Within DFT-r2SCAN, phosphorus on the silicon site (site 1 of 6) in ordered Si₁.₅Ge₀.₅C (P1) (site fraction 1/12) is found to have a lattice parameter a of 3.321 Å, a b of 5.850 Å, a unit-cell parameter c of 8.809 Å, an average bond length at the dopant site (3 nearest neighbors) of 1.876 Å and a relative change in mean atomic volume of -0.109 %.
Fluorine on the oxygen site (next to 2 Cu and 1 V) in MgCu₂V₂O₈ (C2/m) (site fraction 1/16) was studied in DFT-PBEsol (remark: not the ground state), where its lattice parameter a equals 10.03 Å, its b equals 5.666 Å, its unit-cell parameter c equals 6.044 Å, its average bond length at the dopant site (3 nearest neighbors) equals 1.981 Å and its relative change in mean atomic volume equals 0.126 %.
the (110) Ca₃CuN₂O surface (P4/mmm) (thickness t = 9.8 Å) was studied in DFT-r2SCAN, where its mean NN distance equals 2.098 Å, its film thickness measured between the outermost atomic centers equals 7.535 Å and its minimum atomic pair distance r_min equals 1.792 Å.
Within DFT-PBEsol, the (112̄0) NaCuBrI surface (P3m1) (thickness t = 10.8 Å) is found to have an electron affinity of 2.63 eV.
A neutral iodine vacancy defect (site 2 of 2) in a sheet of ZrI₂ (supercell of 36 atoms) was studied in DFT-PBEsol, where its total magnetization of the cell equals 1 μ_B and its max. atomic spin moment ms equals 0.136 μ_B.
Within PET-MAD-S 1.6 (machine-learned potential), Cd₂HgSSe₂ (Cmc2₁) is found to have a compression modulus of 51 GPa.
The (11-20) surface of Ta2W (P-3m1) (9.1 Å film) was studied in HISS, where its work function equals 4.96 eV.
Within DFT-r2SCAN, ScAuAg (I4mm) is found to have a density of electronic states g(E) within roughly 0.2 eV on either side of the Fermi level of 0.348 states/eV per atom and a mean Fermi velocity ⟨vF⟩ of 5.760 10⁵ m/s.
A neutral nitrogen interstitial defect in VNi₂Ga (P6₃/mmc) (pure-element reservoirs, 32-atom supercell) was studied in MACE-MPA-0 (machine-learned potential), where its defect formation energy equals -0.50 eV.
the (112̄0) TaAlN₂ surface (P3m1) (thickness t = 7.8 Å) was studied in DFT-PBEsol, where its mean NN distance equals 1.891 Å, its film thickness measured between the outermost atomic centers equals 6.240 Å and its minimum atomic pair distance r_min equals 1.813 Å.
Within DFT-r2SCAN, the (110) Ba₈Pt₃Pd₂ surface (C2/m) (thickness t = 15.3 Å) is found to have a calculated Eg of 0.00 eV.
the (001) antiferroelectric NaCN surface (thickness t = 14.6 Å) was studied in DFT-HSE06, where its ionisation energy equals 8.15 eV.
Within DFT-HSE06, Y₃BiC₆N₁₂ (R3) is found to have a mixing enthalpy with respect to R3̄c Y₂C₃N₆ and R3̄c Bi₂C₃N₆ of -0.303 meV/atom.
Ni substituting for Rh in Zr2NbRh (P4/mmm) (1 in 8) was studied in PET-OMat-S (machine-learned potential), where its ΔE_sub equals 0.92 eV.
Within r²SCAN+SOC, a neutral gallium antisite on the platinum site in Ti₃Pt₂Ga (P4/mmm) (pure-element reservoirs, 24-atom supercell) is found to have a defect formation energy of 0.78 eV.
AgCrTe₂ (R3̄m) was studied in MACE-MPA-0 (machine-learned potential), where its enthalpy of formation equals -0.11 eV per atom.